Calculated properties

Formula & Space group & Functional & Remark & E$_{mix}$ (ref. La$_{3}$SbAs$_{2}$ and La$_{3}$SbBi$_{2}$, both Immm) [meV per atom] \\
\hline
La6Sb2Bi3As & C2 & r2SCAN+SOC & doubtful: it includes the strain energy of another functional's geometry & 9.288 \\